{"compound": "RuCpEt(CO)2 adsorbed on hydroxylated monoclinic HfO2(-111), with 2.3 terminal OH and 2.3 bridging OH per nm²", "system": "coverage 0.76 per nm², intact", "method": "r2SCAN+rVV10", "remark": "not checked against measurements", "E_ads (negative for stable adsorption) [eV]": -1.25}
{"compound": "HfBr₄ on a-SiO₂ with 2.1 Me3SiO and 2.1 OH per nm²", "system": "coverage 0.69 per nm², intact", "method": "rev-vdW-DF2//r2SCAN+rVV10", "remark": "not checked against measurements; distant slab atoms move, so it may depend on the cell's size; one small patch, and a learned potential made the glass; the surface is metastable, as it has a lower form", "E_ads (negative for stable adsorption) [eV]": -1.10}
{"compound": "SiMe3(OH) adsorbed on Si(100)-(2×1), with one Cl on each dimer atom", "system": "coverage 0.85 per nm², intact", "method": "r2SCAN+rVV10", "remark": "not checked against measurements", "E_ads (negative for stable adsorption) [eV]": -0.33}
{"compound": "dicobalt hexacarbonyl tert-butylacetylene adsorbed on fluorinated α-Al2O3(0001), with 15.3 bridging F per nm²", "system": "coverage 0.73 per nm², intact", "method": "r2SCAN+rVV10", "remark": "not checked against measurements", "E_ads (negative for stable adsorption) [eV]": -0.70}